Within PET-MAD-S 1.6+D3(BJ) (machine-learned potential), ScB₄As₅ [No. 82] is found to have a Voigt–Reuss–Hill shear modulus of 32.76 GPa, an isotropic Young's modulus in the Voigt–Reuss–Hill (VRH) scheme of 88.89 GPa, an elastic constant C11 of 119.4 GPa, an elastic constant C12 of 89.48 GPa, an elastic constant C13 of 85.79 GPa and an elastic constant C33 of 185.0 GPa.
SrAu₂GaAl [No. 119] was studied in MACE-MPA-0 (machine-learned potential), where its Voigt–Reuss–Hill shear modulus equals 20.69 GPa, its isotropic Young's modulus in the Voigt–Reuss–Hill (VRH) scheme equals 55.71 GPa, its elastic constant C11 equals 83.90 GPa, its elastic constant C12 equals 37.99 GPa, its elastic constant C13 equals 55.02 GPa and its elastic constant C33 equals 85.93 GPa.
Within DFT-PBEsol, Ca₃AsBrCl₂ [No. 123] (fixed Ca₃PBrCl₂ cell) is found to have a Voigt–Reuss–Hill shear modulus of 27.91 GPa, an isotropic Young's modulus in the Voigt–Reuss–Hill (VRH) scheme of 69.64 GPa, an elastic constant C11 of 107.7 GPa, an elastic constant C12 of 12.61 GPa and an elastic constant C13 of 14.41 GPa.
ScMn₂Sn₂ [No. 139] was studied in MACE-MPA-0 (machine-learned potential) (remark: not the ground state), where its Voigt–Reuss–Hill shear modulus equals 19.65 GPa, its isotropic Young's modulus in the Voigt–Reuss–Hill (VRH) scheme equals 53.96 GPa, its elastic constant C11 equals 76.35 GPa, its elastic constant C12 equals 74.10 GPa, its elastic constant C13 equals 55.06 GPa and its elastic constant C33 equals 119.0 GPa.
C₆H₄BCl₃N₂S [No. 12] was studied in rVV10, where its Voigt–Reuss–Hill shear modulus equals 4.72 GPa, its isotropic Young's modulus in the Voigt–Reuss–Hill (VRH) scheme equals 12.74 GPa and its VRH Poisson's ratio equals 0.349.
Ca₃PbH₂ [No. 63] was studied in DFT-PBEsol, where its Voigt–Reuss–Hill shear modulus equals 25.35 GPa, its isotropic Young's modulus in the Voigt–Reuss–Hill (VRH) scheme equals 61.82 GPa, its VRH Poisson's ratio equals 0.219, its speed of sound (longitudinal, polycrystalline) equals 4.090 km/s, its polycrystalline shear wave velocity equals 2.452 km/s and its Debye characteristic temperature from elastic data equals 289.9 K.
BaRhO6I [P312] was studied in MACE-MPA-0 (machine-learned potential), where its Voigt–Reuss–Hill shear modulus equals 33.23 GPa, its isotropic Young's modulus in the Voigt–Reuss–Hill (VRH) scheme equals 87.23 GPa, its elastic constant C11 equals 141.2 GPa, its elastic constant C12 equals 64.01 GPa, its elastic constant C13 equals 43.03 GPa and its elastic constant C33 equals 121.3 GPa.
yttrium sesquisulfide [No. 11] was studied in SOGGA, where its Voigt–Reuss–Hill shear modulus equals 29.23 GPa, its isotropic Young's modulus in the Voigt–Reuss–Hill (VRH) scheme equals 76.24 GPa, its VRH Poisson's ratio equals 0.304, its speed of sound (longitudinal, polycrystalline) equals 5.200 km/s and its polycrystalline shear wave velocity equals 2.759 km/s.
Within SevenNet-l3i5 (machine-learned potential), Sr2CoO3H [Immm] is found to have a Voigt–Reuss–Hill shear modulus of 51.92 GPa, an isotropic Young's modulus in the Voigt–Reuss–Hill (VRH) scheme of 131.3 GPa, a VRH Poisson's ratio of 0.265, a speed of sound (longitudinal, polycrystalline) of 5.561 km/s, a polycrystalline shear wave velocity of 3.146 km/s and a Debye characteristic temperature from elastic data of 445.2 K.
CeAs5 [P21/m] was studied in PET-OMat-S (machine-learned potential), where its Voigt–Reuss–Hill shear modulus equals 26.90 GPa, its isotropic Young's modulus in the Voigt–Reuss–Hill (VRH) scheme equals 67.24 GPa, its highest phonon frequency at q = 0 for the cell used in the calculation equals 233.2 cm-1, its VRH Poisson's ratio equals 0.250, its speed of sound (longitudinal, polycrystalline) equals 3.625 km/s and its polycrystalline shear wave velocity equals 2.093 km/s.
PdPbF₆ [No. 166] was studied in DFT-r2SCAN, where its Voigt–Reuss–Hill shear modulus equals 22.04 GPa, its isotropic Young's modulus in the Voigt–Reuss–Hill (VRH) scheme equals 59.88 GPa, its elastic constant C11 equals 87.85 GPa, its elastic constant C12 equals 60.89 GPa and its elastic constant C13 equals 48.75 GPa.
Within PET-OMat-S (machine-learned potential), HgZn₇S₆Se₂ [No. 156] is found to have a Voigt–Reuss–Hill shear modulus of 28.84 GPa, an isotropic Young's modulus in the Voigt–Reuss–Hill (VRH) scheme of 74.85 GPa, an elastic constant C11 of 100.1 GPa, an elastic constant C12 of 45.20 GPa, an elastic constant C13 of 36.14 GPa and an elastic constant C33 of 120.5 GPa.
Within PET-OMAD-S (machine-learned potential), BaNa₂GeSSe₃ [No. 35] is found to have a Voigt–Reuss–Hill shear modulus of 14.71 GPa, an isotropic Young's modulus in the Voigt–Reuss–Hill (VRH) scheme of 36.53 GPa, a highest phonon frequency at q = 0 for the cell used in the calculation of 359.8 cm-1, a relative energy vs. Cm ordering of 1.075 meV atom⁻¹, a VRH Poisson's ratio of 0.242 and a speed of sound (longitudinal, polycrystalline) of 3.191 km/s.
Within MACE-MPA-0 (machine-learned potential), Mg5Cd3 [Cmmm] is found to have a Voigt–Reuss–Hill shear modulus of 12.70 GPa, an isotropic Young's modulus in the Voigt–Reuss–Hill (VRH) scheme of 34.13 GPa, a VRH Poisson's ratio of 0.344, a speed of sound (longitudinal, polycrystalline) of 3.504 km/s, a polycrystalline shear wave velocity of 1.710 km/s and a Debye characteristic temperature from elastic data of 204.3 K.
SrAg₂Al₃ [No. 191] was studied in PET-OMat-S (machine-learned potential), where its Voigt–Reuss–Hill shear modulus equals 37.03 GPa, its isotropic Young's modulus in the Voigt–Reuss–Hill (VRH) scheme equals 93.58 GPa, its elastic constant C11 equals 103.2 GPa, its elastic constant C12 equals 38.92 GPa, its elastic constant C13 equals 45.98 GPa and its elastic constant C33 equals 130.5 GPa.
Within BLYP, CdInSbS [R3m] is found to have a Voigt–Reuss–Hill shear modulus of 17.76 GPa, an isotropic Young's modulus in the Voigt–Reuss–Hill (VRH) scheme of 46.20 GPa, an elastic constant C11 of 65.22 GPa, an elastic constant C12 of 26.57 GPa, an elastic constant C13 of 23.03 GPa and an elastic constant C33 of 72.13 GPa.
Within SevenNet-0 (machine-learned potential), YAuOS [No. 67] is found to have a Voigt–Reuss–Hill shear modulus of 29.61 GPa, an isotropic Young's modulus in the Voigt–Reuss–Hill (VRH) scheme of 79.78 GPa, a VRH Poisson's ratio of 0.347, a speed of sound (longitudinal, polycrystalline) of 4.033 km/s, a polycrystalline shear wave velocity of 1.951 km/s and a Debye characteristic temperature from elastic data of 249.9 K.
CaO₆Cl₂ [No. 15] was studied in DFT-PBEsol, where its Voigt–Reuss–Hill shear modulus equals 15.01 GPa, its isotropic Young's modulus in the Voigt–Reuss–Hill (VRH) scheme equals 38.87 GPa, its VRH Poisson's ratio equals 0.294, its speed of sound (longitudinal, polycrystalline) equals 4.348 km/s and its polycrystalline shear wave velocity equals 2.347 km/s.
Within rigid-ion Morse (force field), Ba2Sc2O5 [P4/mmm] (at 20 GPa) is found to have a Voigt–Reuss–Hill shear modulus of 66.07 GPa, an isotropic Young's modulus in the Voigt–Reuss–Hill (VRH) scheme of 179.0 GPa, an elastic constant C11 of 358.0 GPa, an elastic constant C12 of 240.4 GPa, an elastic constant C13 of 127.6 GPa and an elastic constant C33 of 237.9 GPa.
NiAuAl₄ [No. 156] was studied in EAM (force field) (remark: doubtful: it relaxed to a cell whose proportions differ from the given one's by over 8%), where its Voigt–Reuss–Hill shear modulus equals 28.19 GPa, its isotropic Young's modulus in the Voigt–Reuss–Hill (VRH) scheme equals 76.92 GPa, its elastic constant C11 equals 158.9 GPa, its elastic constant C12 equals 87.79 GPa, its elastic constant C13 equals 68.94 GPa and its elastic constant C33 equals 107.1 GPa.
Ru₆Al₅Ge [No. 65] was studied in PET-MAD-S 1.6 (machine-learned potential), where its Voigt–Reuss–Hill shear modulus equals 112.5 GPa, its isotropic Young's modulus in the Voigt–Reuss–Hill (VRH) scheme equals 284.9 GPa, its VRH Poisson's ratio equals 0.266, its speed of sound (longitudinal, polycrystalline) equals 6.442 km/s, its polycrystalline shear wave velocity equals 3.638 km/s and its Debye characteristic temperature from elastic data equals 509.1 K.
Within SevenNet-l3i5 (machine-learned potential), FeCo₂Rh [No. 119] is found to have a Voigt–Reuss–Hill shear modulus of 60.12 GPa, an isotropic Young's modulus in the Voigt–Reuss–Hill (VRH) scheme of 161.6 GPa, an elastic constant C11 of 209.4 GPa, an elastic constant C12 of 174.3 GPa, an elastic constant C13 of 127.8 GPa and an elastic constant C33 of 271.4 GPa.
Within SevenNet-l3i5 (machine-learned potential), TaSiP [P4/nmm] is found to have a Voigt–Reuss–Hill shear modulus of 81.18 GPa, an isotropic Young's modulus in the Voigt–Reuss–Hill (VRH) scheme of 216.0 GPa, an elastic constant C11 of 245.2 GPa, an elastic constant C12 of 161.4 GPa, an elastic constant C13 of 189.1 GPa and an elastic constant C33 of 434.8 GPa.
Lu₂ScNbO₇ [No. 8] was studied in MACE-MPA-0 (machine-learned potential), where its Voigt–Reuss–Hill shear modulus equals 38.28 GPa, its isotropic Young's modulus in the Voigt–Reuss–Hill (VRH) scheme equals 103.0 GPa, its VRH Poisson's ratio equals 0.345, its speed of sound (longitudinal, polycrystalline) equals 5.260 km/s, its polycrystalline shear wave velocity equals 2.560 km/s and its Debye characteristic temperature from elastic data equals 343.4 K.
B₃AlP₃As [No. 25] was studied in DFT-r2SCAN, where its Voigt–Reuss–Hill shear modulus equals 108.2 GPa, its isotropic Young's modulus in the Voigt–Reuss–Hill (VRH) scheme equals 256.4 GPa, its VRH Poisson's ratio equals 0.184, its empirical Vickers hardness estimate equals 16.35 GPa and its speed of sound (longitudinal, polycrystalline) equals 9.143 km/s.
Within MACE-MPA-0 (machine-learned potential), La3AuN3 [P4/mmm] is found to have a Voigt–Reuss–Hill shear modulus of 49.67 GPa, an isotropic Young's modulus in the Voigt–Reuss–Hill (VRH) scheme of 127.0 GPa, an elastic constant C11 of 157.4 GPa, an elastic constant C12 of 50.10 GPa, an elastic constant C13 of 65.35 GPa and an elastic constant C33 of 192.3 GPa.
P2-type sodium cobalt oxide was studied in DFT-PBEsol, where its Voigt–Reuss–Hill shear modulus equals 85.46 GPa, its isotropic Young's modulus in the Voigt–Reuss–Hill (VRH) scheme equals 216.0 GPa, its elastic constant C11 equals 322.1 GPa, its elastic constant C12 equals 100.9 GPa and its elastic constant C13 equals 75.87 GPa.
Within SevenNet-l3i5 (machine-learned potential), Mg₃WPd₁₂ [No. 123] is found to have a Voigt–Reuss–Hill shear modulus of 48.75 GPa, an isotropic Young's modulus in the Voigt–Reuss–Hill (VRH) scheme of 131.4 GPa, an elastic constant C11 of 187.7 GPa, an elastic constant C12 of 124.4 GPa, an elastic constant C13 of 123.4 GPa and an elastic constant C33 of 177.6 GPa.
Within DFT-PBEsol, LuVN2 [P63/mmc] is found to have a Voigt–Reuss–Hill shear modulus of 172.9 GPa, an isotropic Young's modulus in the Voigt–Reuss–Hill (VRH) scheme of 423.2 GPa, an elastic constant C11 of 462.5 GPa, an elastic constant C12 of 146.2 GPa, an elastic constant C13 of 130.3 GPa and an elastic constant C33 of 569.9 GPa.
Sc₂InB₂N₅ [No. 2] was studied in SevenNet-l3i5+D3(BJ) (machine-learned potential), where its Voigt–Reuss–Hill shear modulus equals 78.76 GPa, its isotropic Young's modulus in the Voigt–Reuss–Hill (VRH) scheme equals 205.3 GPa, its VRH Poisson's ratio equals 0.304, its speed of sound (longitudinal, polycrystalline) equals 7.713 km/s, its polycrystalline shear wave velocity equals 4.096 km/s and its Debye characteristic temperature from elastic data equals 622.6 K.
In₄AlAs₂Sb₃ [No. 44] was studied in PET-MAD-S 1.6 (machine-learned potential), where its Voigt–Reuss–Hill shear modulus equals 24.44 GPa, its isotropic Young's modulus in the Voigt–Reuss–Hill (VRH) scheme equals 62.95 GPa, its VRH Poisson's ratio equals 0.288, its empirical Vickers hardness estimate equals 3.690 GPa, its speed of sound (longitudinal, polycrystalline) equals 3.913 km/s and its polycrystalline shear wave velocity equals 2.135 km/s.
Nb₂V₂C₃N [No. 166] was studied in PET-MAD-S 1.6 (machine-learned potential), where its Voigt–Reuss–Hill shear modulus equals 128.8 GPa, its isotropic Young's modulus in the Voigt–Reuss–Hill (VRH) scheme equals 329.9 GPa, its elastic constant C11 equals 398.1 GPa, its elastic constant C12 equals 143.7 GPa, its elastic constant C13 equals 193.3 GPa and its elastic constant C33 equals 399.8 GPa.